Computed values

We ran RPBE + harmonic transition-state theory on rescaled r2SCAN geometries and vibrations on migration of the B interstitial in AlCTa2 (P63/mmc) (at rest B takes a site of C and pushes that atom out, in the fastest direction, within the (001) plane, under 1 bar each of B2H6 and H2, as if the solution stayed dilute and no compound formed) (remark: not checked against measurements; the lowest interstitial has a host atom off its site, which may take a high barrier to reach; in the undisturbed crystal it would dissolve less, bind to vacancies more strongly and perhaps move faster; reaching this path from the most stable site may cost more; beyond the dilute limit, so only a formal value) and found that its base-10 logarithm of the permeability in atoms per meter per second at 400 °C is 10.8 and its base-10 logarithm of the permeability in atoms per meter per second at 800 °C is 17.1.

When an ordered monolayer of the phosphonic acid C4H11O3P (R-PO(OH)2 → RPO3H* + ½ H2, R = butyl) on bare Nb(110) (4.34 molecules per nm², 1 per cell) is calculated with optB88-vdW on rev-vdW-DF2 geometries (remark: this kind of calculation missed its lab check; such changes were mostly too negative; noisy by about 0.05 eV), the work function shift ΔΦ on coating is -2.32 eV.

We ran r2SCAN ΔSCF on a Zn atom (with a share of the trapped electrons; neighbours O at 1.91 and 1.93 Å; nearest metal In at 2.61 Å; 1.48 Å from the defect) at an O vacancy with one H 3.6 Å away (charge -1; as H on metal; the missing O was bonded to 2 In and 1 Ga; the metals nearest to the vacant site are Zn at 1.5 Å, In at 1.9 Å, Zn at 2.1 Å, Zn at 2.6 Å and Ga at 3.0 Å) in amorphous InGaZnO4 (cooled at 270 K/ps) (remark: not checked against measurements; a learned potential made the glass; metals trap two of the electrons, and in HSE06 such forms are almost never as stable as charge +1; includes a lasting rearrangement of the glass; without the cell's charged background, about 0.2 eV higher per unit of positive charge) and found that its Zn 2p BE shift vs. mean Zn BE of the defect-free film is 0.42 eV.

We ran r2SCAN ΔSCF on r2SCAN+rVV10 geometries on a surface Ti atom (bonded to 8 Si, and to I of the adsorbate; level with the adsorbate-free surface's top heavy atom; one of 2 alike) beside intact adsorbed TiI4 on pristine C54 TiSi2(001) (coverage 0.64 per nm²) (remark: its lab check passed, but had no case like this; the thin slab distorts; the surface is metastable, as it has a lower form; partly dissociated, with a bond stretched by over 18%; its calibration, in a metal, may not carry over) and found that its EB(Ti 2p3/2) (EF = 0, calibrated to one experimental line) is 453.99 eV.

When the reaction of WH2(CH3)4 with H2 to form WH3(CH3)3 and CH4 in the gas phase is calculated with transition-state theory with Eckart tunneling on CCSD(T)//ωB97X-D3(BJ) (remark: the same calculation in ωB97M-V missed its lab check on rates; its basis overbinds saddles with such heavy atoms, so the barrier is probably too low), the log10 k_HPL at 100 °C (k in cm³/molecule/s) is -19.6, the log10 k_HPL at 200 °C (k in cm³/molecule/s) is -18.2, the log10 k_HPL at 300 °C (k in cm³/molecule/s) is -17.2 and the log10 k_HPL at 400 °C (k in cm³/molecule/s) is -16.5.

When SiHCl3* dissociation to SiCl3* + H* on the Co/Si termination of CoSi(100), EtCp-precovered at 1.9 nm⁻² (1.56 nm² cell) is calculated with optB88-vdW//rev-vdW-DF2 (remark: the same calculation in rev-vdW-DF2 missed its lab check on clean surfaces' barriers; any barrier to entering the layer is left out), the apparent activation energy relative to the gas-phase reactant is -0.20 eV.

We ran TASK on r2SCAN+rVV10 geometries on the Pt(111)/w-Al0.67Sc0.33N(0001)/Pt(111) capacitor in short circuit (8 cation planes thick, ordered alloy with zigzag chains of the rarer cation, fcc Pt strained to fit the film, abrupt single-domain model, with Ru in place of the metal of the electrode's first plane at its top interface, at the bottom electrode) (remark: the same calculation in r2SCAN+rVV10 missed its lab check; an electrode reconstructed; includes any change in the interface's bonding) and found that its switching-induced shift of the electron injection barrier (P away from minus toward the electrode) is -0.44 eV.

We ran RPBE on rescaled r2SCAN geometries (VASP) on Cu on Al's site at the coherent twin boundary on (111) in Al3Sc (Pm-3m) (a mirror twin, relative to its site in the bulk) (remark: not checked against measurements) and found that its relative energy of the site adjacent to 8 Al and 4 Sc atoms at a distance of 0.0 Å from the middle of the fault is -0.093 eV and its relative energy of the site adjacent to 8 Al and 4 Sc atoms at a distance of 2.3 Å from the middle of the fault is 0.034 eV.

We ran DFT-PBEsol on the band of the C-C stretch of CH bonded to two C and Mo (mixed with the bend of CH bonded to two C and Mo; bend of CH bonded to two C and two Mo; the 2nd highest in wavenumber of 3 such; 2 modes per cell) at the reacting site after the step aniline → NHPh* + H* (aniline dissociates at a bond to H) on bare Mo(110) (1.1 nm² cell) (remark: the product may have lower forms) and found that its mean length of the bonds involved in the stretch is 1.451 Å.

We ran r2SCAN+rVV10 on the band of the bend of OH bonded to two Hf (the highest in wavenumber of 4 such; one mode per cell) at the reacting site after the step O-H* + SiH3(NSi2H6) → O-SiH3* + disilazane on hydroxylated monoclinic HfO2(-111), with 2.3 terminal OH and 2.3 bridging OH per nm² (1.3 nm² cell) (remark: such values missed their lab check in r2SCAN+rVV10; the product may have lower forms) and found that its wave number (harmonic) is 1044 cm⁻¹ and its harmonic frequency of the deuterated isotopologue (D replacing H) is 761 cm⁻¹.

When the removal of one surface atom as Co(g) on H/Co(0001) with 6.3 H atoms nm⁻² adsorbed on the originally clean surface (0.63 nm² cell) is calculated with r2SCAN+rVV10 (remark: not checked against measurements; an upper bound), the energy required for removal at the least strongly held site found, any ligands being taken from the surface is 6.36 eV.

We ran binary-encounter-Bethe (BEB) theory on G0W0 levels//ωB97X-D3(BJ) on gaseous YS (name: yttrium monosulfide) (remark: not checked against measurements) and found that its total electron-impact ionization cross section at 50 eV is 11.8 Å², its total electron-impact ionization cross section at 70 eV is 11.3 Å², its total electron-impact ionization cross section at 100 eV is 10.2 Å², its total electron-impact ionization cross section at 200 eV is 7.32 Å², its total electron-impact ionization cross section at 500 eV is 4.01 Å² and its total electron-impact ionization cross section at 1000 eV is 2.36 Å².